Simulation summary

optB88-vdW predicts that the (11-20) surface of TaSiC2 (R3m) (slab thickness = 6.4 Å) has an ionization potential of 4.55 eV. PBE predicts that Pb4SnSeTe3S (Imm2) has a mean interatomic distance between sulfur and its 6 nearest neighbouring atoms of 3.078 Å.